Task: estimate the HSE06 result for an N atom (bonded to 3 Al at 1.91 to 1.95 Å and 1 Ga at 1.97 Å; 3.5 Å into the Al0.25Ga0.75N from the interface at the N face (000-1) of Al0.25Ga0.75N) in a stack of Al2O3 on Al0.25Ga0.75N(0001) (remark: one small model of the interface; the glass has partly ordered).
Answer: net charge on N from ground-state IAO population analysis -1.01 e